Computed values

PBEsol+SOC run on HfSi4C5 in P3m1 finished: me* = 2.85 mₑ
HSE06 hybrid DFT run on CuScSe2 in I-42d finished: me* = 0.93 mₑ